first intermediate in the aqueous cleavage of the Ge-N bond of GeF3-NH2 (a cluster model of the oxidised surface of a nitride of Ge) by HF with H3O⁺, 3 further explicit waters, etchant at 1 mol/L, its parts already together, associative path; at this point: adduct
functional: ωB97M-V/SMD//B3LYP-D4
Wiberg index of the scissile Ge–N bond to the leaving group: 0.79
IAO partial charge of the central Ge: 1.88 e
leaving-nitrogen IAO charge: -0.92 e